First-principles data

* Li2HgHF6 (space group C2/m, No. 12), point defect Li_i[0], 30-atom simulation cell, with respect to the elemental phases: DFT-r2SCAN (remark: doubtful) defect formation enthalpy ΔHf -5.0 eV
* La2Pd4AuSb3 (space group P-4m2), neutral Sb interstitial, 30-atom cell, from the pure elements: DFT-PBEsol defect formation enthalpy ΔHf 1.4 eV
* BaH4O2Br2 (space group C2/c, No. 15), point defect V_O[0], 36-atom simulation cell, with respect to the elemental phases: r2SCAN+D3(BJ) defect formation enthalpy ΔHf 3.5 eV
* MnFe14Ge (space group Cmmm, No. 65), point defect V_Fe[0] (site 3 of 6), 32-atom simulation cell, with respect to the elemental phases: DFT-r2SCAN defect formation enthalpy ΔHf 1.3 eV
* Co4GaAl3 (space group Pmmm), neutral Al vacancy (site 1 of 2), 32-atom cell, from the pure elements: DFT-r2SCAN defect formation enthalpy ΔHf 3.4 eV
* MgTiPd14 (space group P4/mmm, No. 123), point defect Mg_Pd[0] (site 2 of 5), 32-atom simulation cell, with respect to the elemental phases: DFT-PBEsol defect formation enthalpy ΔHf -1.9 eV
* Ca2NH (space group Fd-3m), neutral H interstitial, 32-atom cell, from the pure elements: DFT-r2SCAN defect formation enthalpy ΔHf 0.7 eV
* V4Fe3Co (space group P4/mmm, No. 123), point defect v_Co[0], 32-atom simulation cell, with respect to the elemental phases: DFT-PBEsol defect formation enthalpy ΔHf 1.6 eV
* Pt3NiCuAl3 (space group R3, No. 146), point defect Pt_Ni[0], 32-atom simulation cell, with respect to the elemental phases: DFT-r2SCAN defect formation enthalpy ΔHf -0.9 eV
* Sc6CuTe2 (space group P-62m, No. 189), point defect V_Te[0], 27-atom simulation cell, with respect to the elemental phases: r2SCAN-L (remark: doubtful: it includes the strain energy of another functional's geometry) defect formation enthalpy ΔHf 4.2 eV
* Hf6PdGa2 (space group P-62m, No. 189), point defect V_Ga[0], 27-atom simulation cell, with respect to the elemental phases: DFT-r2SCAN defect formation enthalpy ΔHf 3.5 eV
* In2TeS4 (space group I4/m, No. 87), point defect V_In[0], 28-atom simulation cell, with respect to the elemental phases: DFT-HSE06 (remark: doubtful: it includes the strain energy of another functional's geometry) defect formation enthalpy ΔHf 4.3 eV